HSE06 predicts that the aluminum–zinc complex (Al$_{\mathrm{Si}}$–Zn$_{\mathrm{Si}}$) in Si-I (charge 0, spin 1/2, about Cs symmetry, nucleus: Si with 3 Si at 2.32 to 2.37 Å and 1 Zn at 2.39 Å, with the most spin, mean of 2 alike) (remark: the cell is far too small for this state) has a ∫(ρ↑ − ρ↓) dV over the atom's Voronoi cell of 0.126 electrons, an atomic s spin population ρ$_s$ (PAW sphere) of 0.005 electrons, a local p-channel spin population (PAW-sphere projection) of 0.054 electrons and a d-orbital spin population in the atom's PAW sphere of 0.001 electrons.